| Compound | Symmetry | lab value | Functional | Remark | Result |
|---|---|---|---|---|---|
| orthorhombic strontium thioaluminate (SrAl2S4) | Cccm | - | HSE06 | - | calculated minimum direct energy gap 2.69 eV; calculated E_gap with SO coupling 2.40 eV |
| monoclinic Be3Li10O8 | P2/c | - | r2SCAN | - | calculated minimum direct energy gap 5.71 eV |
| Ba9Hg2Te9 | I4/mmm | - | HSE06 | - | calculated minimum direct energy gap 1.92 eV |
| monoclinic Cd2Cs2O3 | P21/m | - | r²SCANh | - | calculated minimum direct energy gap 2.15 eV; crystallographic density Dx 5.84 g/cc; energy relative to the most stable decomposition products 10 meV atom⁻¹ |
| orthorhombic CuPRb2 | Cmcm | - | HSE06 | - | calculated minimum direct energy gap 1.87 eV; calculated E_gap with SO coupling 1.87 eV |
| tetragonal BeSb2Si | I-42d | - | HSE06 | - | calculated minimum direct energy gap 1.33 eV |
| rhombohedral CuNSZr | R-3m | - | HSE06 | - | calculated minimum direct energy gap 1.72 eV |
| BeCdSn2As4 | I-42m | - | HSE06 | - | calculated minimum direct energy gap 0.67 eV |
| Cs2BaZn4Ga4Sb8O32 | P-4 | - | HSE06 | - | calculated minimum direct energy gap 3.49 eV |
| K7BaSbTe3 | Immm | - | HSE06 | - | calculated minimum direct energy gap 1.61 eV; calculated E_gap with SO coupling 1.52 eV |
| monoclinic AsBi4GaGe4O18 | Pm | - | HSE06 | - | calculated minimum direct energy gap 4.38 eV; calculated E_gap with SO coupling 4.21 eV; crystallographic density Dx 5.99 g/cc; energy relative to the most stable decomposition products 29 meV atom⁻¹ |
| trigonal CsP3Th2 | P-3m1 | - | HSE06 | - | calculated minimum direct energy gap 1.44 eV; calculated E_gap with SO coupling 1.31 eV; crystallographic density Dx 6.22 g/cc; energy relative to the most stable decomposition products 23 meV atom⁻¹ |
| Lu3GeV8O24 | P1 | - | HSE06 | - | calculated minimum direct energy gap 2.35 eV; crystallographic density Dx 5.59 g/cc; energy relative to the most stable decomposition products 90 meV atom⁻¹ |
| monoclinic Cd6Cu3Ga4LiS14 | C2 | - | HSE06 | - | calculated minimum direct energy gap 1.63 eV; calculated E_gap with SO coupling 1.62 eV |
| tetragonal lanthanum sulfochloride (LaSCl) | P4/nmm | - | HSE06 | - | calculated minimum direct energy gap 4.00 eV |
| monoclinic Ba2N4O5SrW2Zr | Cc | - | HSE06 | - | calculated minimum direct energy gap 3.26 eV; calculated E_gap with SO coupling 1.86 eV |
| Na4Al3Ge3O12(NO2) | P-4 | - | HSE06 | - | calculated minimum direct energy gap 4.96 eV; calculated E_gap with SO coupling 4.96 eV |
| HgSiI2 | Pmma | - | HSE06+D3 | - | calculated minimum direct energy gap 1.81 eV; calculated E_gap with SO coupling 1.74 eV; crystallographic density Dx 5.10 g/cc; energy relative to the most stable decomposition products 147 meV atom⁻¹ |
| rhombohedral As6GeTc3 | R-3m | - | HSE06 | - | calculated minimum direct energy gap 1.13 eV |
| orthorhombic S5Tm2Zr | Pnma | - | HSE06 | 4f levels left out | calculated minimum direct energy gap 2.08 eV; calculated E_gap with SO coupling 2.05 eV |
| triclinic Bi3CuO16TeW3 | P1 | - | HSE06 | - | calculated minimum direct energy gap 1.31 eV |
| rhombohedral O13Y2Zr5 | R3 | - | HSE06 | - | calculated minimum direct energy gap 5.54 eV; calculated E_gap with SO coupling 5.49 eV |
| monoclinic AlCdMgN5Si2 | P21 | - | HSE06 | - | calculated minimum direct energy gap 4.30 eV; calculated E_gap with SO coupling 3.93 eV; crystallographic density Dx 4.37 g/cc; energy relative to the most stable decomposition products 51 meV atom⁻¹ |
| rhombohedral Ca2O24PdS6Sn | R3 | - | r²SCANh | - | calculated minimum direct energy gap 2.64 eV; calculated E_gap with SO coupling 2.57 eV; crystallographic density Dx 3.06 g/cc; energy relative to the most stable decomposition products 14 meV atom⁻¹ |
| WTeSe | P-6m2 | - | HSE06 | - | calculated minimum direct energy gap 0.88 eV |
| trigonal CrHfMnO7 | P-3 | - | r²SCAN+U+rVV10 | - | calculated minimum direct energy gap 2.62 eV |
| tetragonal Mg2PdTe2 | I-42d | - | HSE06 | - | calculated minimum direct energy gap 0.60 eV; calculated E_gap with SO coupling 0.47 eV |
| monoclinic As2Ga4O9 | P2/m | - | HSE06 | - | calculated minimum direct energy gap 4.29 eV; calculated E_gap with SO coupling 4.28 eV |
| LiLa3SiS7 | P63 | density 4.218 g/cm³ (hexagonal, calculated from lattice parameters) | HSE06 | - | calculated minimum direct energy gap 2.92 eV; crystallographic density Dx 4.19 g/cc; energy relative to the most stable decomposition products -29 meV atom⁻¹ |
| tetragonal BeMg2Se4Zn | I-4 | - | HSE06 | - | calculated minimum direct energy gap 3.52 eV; calculated E_gap with SO coupling 3.38 eV |
| trigonal Ca9Sb2Te6 | P-31m | - | HSE06 | - | calculated minimum direct energy gap 1.59 eV |
| monoclinic Ac2S7Si2 | Pc | - | HSE06 | - | calculated minimum direct energy gap 3.67 eV; calculated E_gap with SO coupling 3.62 eV |